* monoclinic HfO2, hafnium-site vanadium, charge -2, spin 3/2, about C1 symmetry, nucleus: O with 3 Hf at 2.07 to 2.12 Å, 2.67 Å from the atom with the most spin: r²SCAN on HSE06 geometries (remark: in a test radical the isotropic part was over 25% off the all-electron value) isotropic ¹⁷O hyperfine coupling a -8.14 MHz, axial ¹⁷O hyperfine coupling b (A∥ = a + 2b) -1.14 MHz